Calculated properties

Sc$_{2}$Nb$_{2}$AlC$_{3}$ [P6$_{3}$/mmc, No. 194], element: Al by r2SCAN, harmonic => one-dimensional root-mean-square displacement of aluminum at 298 K from r2SCAN 0.138 Å